First-principles data

Within LDA, W3ReS6Se2 in P3m1 (remark: doubtful: it includes the strain energy of another functional's geometry) is found to have a formation enthalpy of -0.76 eV atom⁻¹.
rhombohedral chromium niobium carbide (CrNbC₂) in R-3m was studied in LDA (remark: doubtful: it includes the strain energy of another functional's geometry), where its formation enthalpy equals -0.18 eV atom⁻¹.
Within PBEsol, orthorhombic TaNbCSi in Pmm2 is found to have a formation enthalpy of -0.22 eV atom⁻¹.
β-gallium nitride was studied in PET-OMat-S (machine-learned potential), where its formation enthalpy equals -0.52 eV atom⁻¹. As measured, GaN (P63mc) has a formation enthalpy of -160 kJ/mol, or -0.85 eV/atom.